compound, space group, method, remark, E_f [eV atom⁻¹]
rhombohedral C3Nb2Ta2, R-3m, r2SCAN meta-GGA, -, -0.69
HfTiTa2Pt2S12, P1, PET-OMat-S (machine-learned potential), doubtful: it includes the strain energy of another functional's geometry, -0.88
orthorhombic CoGeZr2, Pmc2_1, GGA-PBEsol, -, -0.66
monoclinic ScSe4Te, C2/m, SevenNet-l3i5 (machine-learned potential), doubtful: it includes the strain energy of another functional's geometry, -0.63